First-principles data

formula  symmetry  method  calculated fundamental gap including spin–orbit effects [eV]
Pt12RuMn3  P4/mmm  r2SCAN meta-GGA  0.00
InPdSb  F-43m  HSE06 hybrid DFT  0.00
Ba2GeSbAs  P21/m  HSE06 hybrid DFT  0.00
PtRhSr6  P-31c  r2SCAN meta-GGA  0.00
Au10In3  P63/m  r2SCAN meta-GGA  0.00
Sn5Au4Ca  Immm  r2SCAN meta-GGA  0.00
Sc4C2TeSe  P-6m2  HSE06 hybrid DFT  0.00
KNa9Tl3  C2/m  r2SCAN meta-GGA  0.00
MoWNb  I4mm  r2SCAN meta-GGA  0.00
BiLa3O2  I4/mmm  r2SCAN meta-GGA  0.00
TiRh4Ir  Cmmm  r2SCAN meta-GGA  0.00
Zr2Co3Sn2  R3m  r2SCAN meta-GGA  0.00
YSc2Au3  P4/mmm  r2SCAN meta-GGA  0.00
Ga3Ir2NiTi3  P-62m  r2SCAN meta-GGA  0.00
TlK2S2  Cmc21  r2SCAN+rVV10  0.00
Sn2RhY2  C2/m  r2SCAN meta-GGA  0.00
GaPt12Fe3  P4/mmm  r2SCAN meta-GGA  0.00
Al2Pt5Y  I4/mmm  r2SCAN meta-GGA  0.00
Au4In2SnSb  Fmmm  r2SCAN meta-GGA  0.00
YPt2Al  P63/mmc  r2SCAN meta-GGA  0.00
CoTaLa  P4/nmm  r2SCAN meta-GGA  0.00
RhThH4  P21/m  HSE06 hybrid DFT  0.00
CuPt3Sr3  C2/m  r2SCAN meta-GGA  0.00
Sc5PTe5  C2/m  r2SCAN+rVV10  0.00
Fe2Sn  Pnma  r2SCAN meta-GGA  0.00
Sn4Se3S2  C2/m  HSE06 hybrid DFT  0.00
Ir2TiHfCa  I-4m2  r2SCAN meta-GGA  0.00
La2Ca3Sb3O14  C2/m  r2SCAN meta-GGA  0.00
Pu3AsO3  R-3  r2SCAN meta-GGA  0.00
SnRu3Ti2  P4/mmm  HSE06 hybrid DFT  0.00
Ir9Rh2Ni  P4/mmm  r2SCAN meta-GGA  0.00
Ni14CoTa  Amm2  r2SCAN meta-GGA  0.00